Computed values

r2SCAN+SOC run on rock-salt SnP (Fm-3m), r2SCAN structure finished: ρ₀λ figure of merit in the constant-mean-free-path approximation = 9.18 ×10⁻¹⁶ Ω m²
r²SCAN run on amorphous Ga2O3, Ga atom (neighbours O at 1.84, 1.85, 1.89 and 1.99 Å; nearest metal Ga at 2.69 Å; 2.05 Å from the defect) at an O vacancy holding one H (charge 0; as H on metal; the missing O was bonded to 3 Ga; nearest metals Ga at 1.8 Å, Ga at 2.0 Å, Ga at 2.1 Å, Ga at 3.2 Å and Ga at 3.4 Å) (remark: not checked against measurements; a learned potential made the glass; this method's Ga and In couplings were 30 to 70% too small in two measured radicals; the isotropic part lacks core polarization; this form is never the stable one in HSE06) finished: ⁶⁹Ga isotropic HFC constant = 508 MHz, smallest-magnitude ⁶⁹Ga A-tensor principal value = 478 MHz, intermediate-magnitude principal component of the gallium-69 hyperfine interaction = 486 MHz, largest-magnitude principal value of the ⁶⁹Ga hyperfine tensor = 561 MHz